Calculated properties

## jervisite (NaScSi<sub>2</sub>O<sub>6</sub>)
Boltzmann equation in the hybrid HSE06 results
share of the lattice thermal conductivity that is tunnelling between modes at 300 K by the Boltzmann equation in HSE06: 13.00 %
ratio of the best direction's lattice thermal conductivity to the worst's at 300 K by the Boltzmann equation in HSE06: 1.83
lattice thermal conductivity in its worst direction at 300 K by the Boltzmann equation in HSE06: 3.53 W/(m K)
mean width of the phonons, as a share of their frequency, at 300 K by the Boltzmann equation in HSE06: 2.10 %
mean lattice thermal conductivity in HSE06 at 300 K: 4.53 W/(m K)

## ordered Mg<sub>0.8</sub>Zn<sub>0.2</sub>O (I4/m)
vdW-DF3-opt2 results
formation energy: -2.64 eV per atom

## strontium platinum arsenide SrPt<sub>2</sub>As<sub>2</sub> (P2<sub>1</sub>/c), (10-1) slab
r2SCAN+rVV10 results
work function: 4.16 eV

## hafnium zirconium oxide Hf<sub>2</sub>ZrO (Cmmm)
r²SCAN results
volume: 17.3 Å³ per atom

## indium aluminum phosphide InAl<sub>2</sub>P<sub>3</sub> (Imm2)
r2SCANh results
volume: 22.0 Å³ per atom

## zirconium sulfide Zr<sub>2</sub>S<sub>3</sub> (C2/m)
r2SCAN, from the optical spectrum results
plasma energy of the free electrons: 3.92 eV

## ordered Sc<sub>0.25</sub>Ga<sub>0.75</sub>N (Cm)
Meep, on r2SCAN with the gap of HSE06 results
efficiency of a flat lens's zone at 532 nm: 51.8 %

## Sb<sub>3</sub>Se<sub>2</sub> (C2/m)
r2SCAN+rVV10 results
net magnetic moment: 0.00 μB per atom

## Cu2NiSnO4 (P2/m)
r²SCAN results
volume: 12.1 Å³ per atom

## Cu<sub>2</sub>SiSe<sub>3</sub> (Cc)
r2SCAN+D4 results
density: 5.32 g/cm³
energy above competing phases: 17 meV/atom
expt.: density 5.15 g/cm³ (β, monoclinic)

## monoclinic GdRb₃Br₆ (C2/c, No. 15)
r²SCAN results
calculated band gap: 3.47 eV

## magnesium hafnium oxide MgHfO<sub>3</sub> (R-3)
PBE0, of the electrons alone, at long wavelengths results
birefringence: 0.118
refractive index: 1.883